Calculated properties

A surface Cu atom (bonded to 9 Cu, and to Mo of the adsorbate; 0.1 Å above the adsorbate-free surface's top heavy atom) beside the adsorbed product of the step MoO2Cl* → MoO2* + Cl* (earlier: MoO2Cl2 dissociates at its bond to Cl) on clean Cu(111) surface (surface coverage 1.14 nm⁻²) was studied in r²SCAN on r²SCAN+rVV10 geometries (remark: the product may have lower forms), where its ground-state partial charge on Cu from Bader analysis equals -0.01 e and its Bader charge on core-ionised Cu, counting the hole's positive charge equals 0.48 e.